Computed values

C₁₈H₂₈N₂O₂ (P1̄, no. 2); r²SCAN+rVV10; elastic modulus c45: 3.3 GPa; elastic modulus c46: 2.4 GPa; elastic modulus c56: 4.8 GPa
magnesium iridium silicide Mg₂Ir₃Si (R3̄m, no. 166); r²SCAN; elastic modulus c11: 326 GPa; elastic modulus c12: 147 GPa; elastic modulus c13: 115 GPa; elastic modulus c33: 325 GPa; elastic modulus c44: 65.8 GPa; elastic modulus c14: 21.5 GPa
strontium silver rhodium fluoride SrAg₂RhF₈ (P2/m, no. 10); r²SCAN; elastic modulus c11: 65.7 GPa; elastic modulus c12: 50.7 GPa; elastic modulus c13: 36.0 GPa; elastic modulus c22: 120 GPa; elastic modulus c23: 45.6 GPa; elastic modulus c33: 87.8 GPa
Sr3Sb2O (Cmcm); r²SCAN+rVV10; elastic modulus c44: 23.2 GPa; elastic modulus c55: 17.1 GPa; elastic modulus c66: 31.1 GPa
Ti-Mn-Cu-Al compound TiMnCu₄Al₂ (P4/mmm, no. 123); r²SCAN; elastic modulus c11: 258 GPa; elastic modulus c12: 36.4 GPa; elastic modulus c13: 119 GPa; elastic modulus c33: 174 GPa; elastic modulus c44: 104 GPa; elastic modulus c66: 22.3 GPa
Mn-Rh compound MnRh₅ (Cmmm, no. 65); r²SCAN; elastic modulus c11: 361 GPa; elastic modulus c12: 161 GPa; elastic modulus c13: 179 GPa; elastic modulus c22: 351 GPa; elastic modulus c23: 163 GPa; elastic modulus c33: 357 GPa
Sr-Ir-Zn compound Sr₄IrZn₃ (Pmm2, no. 25); r²SCAN; elastic modulus c44: 21.4 GPa; elastic modulus c55: 16.2 GPa; elastic modulus c66: 15.9 GPa
K-Au-In compound KAu₄In₂ (I4/mcm, no. 140); r²SCAN; elastic modulus c11: 87.5 GPa; elastic modulus c12: 43.9 GPa; elastic modulus c13: 66.2 GPa; elastic modulus c33: 171 GPa; elastic modulus c44: 19.9 GPa; elastic modulus c66: 19.9 GPa
AgPt(PO₄)₂ (P1̄, no. 2); r²SCAN; elastic modulus c44: 30.7 GPa; elastic modulus c55: 36.6 GPa; elastic modulus c66: 53.3 GPa; elastic modulus c14: 22.6 GPa; elastic modulus c15: 19.5 GPa; elastic modulus c16: 12.6 GPa
lanthanum titanium oxide La₂Ti₃O₉ (P2₁, no. 4); r²SCAN; elastic modulus c11: 94.9 GPa; elastic modulus c12: 47.6 GPa; elastic modulus c13: 71.6 GPa; elastic modulus c22: 161 GPa; elastic modulus c23: 56.4 GPa; elastic modulus c33: 204 GPa
Ca-Mg-Rh compound Ca₂MgRh₃ (P6₃/mmc, no. 194); r²SCAN; elastic modulus c11: 165 GPa; elastic modulus c12: 86.6 GPa; elastic modulus c13: 57.0 GPa; elastic modulus c33: 156 GPa; elastic modulus c44: 16.8 GPa
calcium copper nitride CaCuN (P4₂/mmc, no. 131); r²SCAN; elastic modulus c11: 263 GPa; elastic modulus c12: 50.5 GPa; elastic modulus c13: 49.3 GPa; elastic modulus c33: 141 GPa; elastic modulus c44: 41.8 GPa; elastic modulus c66: 34.4 GPa
Y2ZrO5 (Pnma); r²SCAN; elastic modulus c44: 102 GPa; elastic modulus c55: 102 GPa; elastic modulus c66: 103 GPa
Mn-Ni-Zn compound MnNi₅Zn₄ (P4/mmm, no. 123); r²SCAN; elastic modulus c11: 194 GPa; elastic modulus c12: 159 GPa; elastic modulus c13: 145 GPa; elastic modulus c33: 206 GPa; elastic modulus c44: 121 GPa; elastic modulus c66: 125 GPa
Mg2Pt2Ge (C2/c); r²SCAN; elastic modulus c44: 30.5 GPa; elastic modulus c55: 35.4 GPa; elastic modulus c66: 60.7 GPa; elastic modulus c15: -17.7 GPa; elastic modulus c25: 0.4 GPa; elastic modulus c35: -12.9 GPa
In-Ga compound InGa (Pmmn, no. 59); r²SCAN (remark: elastically unstable); elastic modulus c11: 70.0 GPa; elastic modulus c12: 37.8 GPa; elastic modulus c13: 40.2 GPa; elastic modulus c22: 57.6 GPa; elastic modulus c23: 41.0 GPa; elastic modulus c33: 49.5 GPa
Sc-Rh-Pd-Cu compound ScRhPdCu (Pmmm, no. 47); r²SCAN; elastic modulus c11: 212 GPa; elastic modulus c12: 148 GPa; elastic modulus c13: 134 GPa; elastic modulus c22: 225 GPa; elastic modulus c23: 119 GPa; elastic modulus c33: 223 GPa
sodium niobium oxide Na₅NbO₅ (C2/c, no. 15); r²SCAN; elastic modulus c11: 129 GPa; elastic modulus c12: 43.8 GPa; elastic modulus c13: 26.2 GPa; elastic modulus c22: 76.8 GPa; elastic modulus c23: 52.9 GPa; elastic modulus c33: 103 GPa
iron oxide Fe₄O₅ (Cmcm, no. 63); r²SCAN+U; elastic modulus c44: 66.3 GPa; elastic modulus c55: 27.5 GPa; elastic modulus c66: 79.9 GPa
hafnium zirconium carbide Hf₅ZrC₄ (C2/m, no. 12); r²SCAN; elastic modulus c44: 53.1 GPa; elastic modulus c55: 97.2 GPa; elastic modulus c66: 122 GPa; elastic modulus c15: -5.0 GPa; elastic modulus c25: 0.1 GPa; elastic modulus c35: -5.7 GPa
gold tin phosphide AuSn₅P₄ (I4/mmm, no. 139); r²SCAN; elastic modulus c11: 133 GPa; elastic modulus c12: 72.0 GPa; elastic modulus c13: 34.7 GPa; elastic modulus c33: 160 GPa; elastic modulus c44: 23.5 GPa; elastic modulus c66: 64.6 GPa
Mn₃OF₈ (Cc, no. 9); r²SCAN+U; elastic modulus c11: 72.4 GPa; elastic modulus c12: -6.9 GPa; elastic modulus c13: 32.3 GPa; elastic modulus c22: 78.6 GPa; elastic modulus c23: 41.8 GPa; elastic modulus c33: 122 GPa
silver manganese fluoride Ag₃MnF₆ (P2₁/c, no. 14); r²SCAN+U; elastic modulus c44: 13.9 GPa; elastic modulus c55: 13.9 GPa; elastic modulus c66: 10.6 GPa; elastic modulus c15: 3.7 GPa; elastic modulus c25: 1.1 GPa; elastic modulus c35: 12.2 GPa
barium indium oxide BaIn₂O₄ (Pnma, no. 62); r²SCAN; elastic modulus c44: 59.1 GPa; elastic modulus c55: 67.0 GPa; elastic modulus c66: 56.6 GPa